Calculated properties

amorphous InGaZnO4 (cooled at 270 K/ps), O atom (neighbours Ga at 1.87 Å (which has 4 O), Ga at 2.02 Å (5 O), In at 2.27 Å (6 O); 5.47 Å from the defect) at an O vacancy holding one H (charge 0; as H on metal; the missing O was bonded to 2 In, 1 Ga and 1 Zn; nearest metals Ga at 1.8 Å, Zn at 2.0 Å, In at 2.3 Å, In at 3.6 Å and In at 3.7 Å)
functional: LAK on r2SCAN geometries
remark: a learned potential made the glass; this form is never the stable one in HSE06
s-orbital spin population in the atom's PAW sphere: 0.009 electrons
p contribution to the atom's net spin in its projector augmented-wave (PAW) sphere: 0.056 electrons